First-principles data

r2SCAN+rVV10 predicts that orthorhombic BaPd(010)/β-Mo₂N(101) has a work of separation of 1.69 J/m², a shortest distance across of 2.99 Å and a contact potential of -1.85 eV. r2SCAN predicts that Ag/Fe has an interface energy of 0.935 J/m² and a work of separation of 2.50 J/m². r2SCAN predicts that Y on top of a-Al₂O₃ (remark: a learned potential made the glass; this method failed a lab check: effective work function on HfO₂) has an effective work function of 3.47 eV. r2SCAN+rVV10 with HSE06 band edges gives cubic NaF(100) on a cubic CdTe(110) substrate, fit 2 a valence offset (film less substrate) of -4.25 eV and a conduction offset (film less substrate) of 3.30 eV.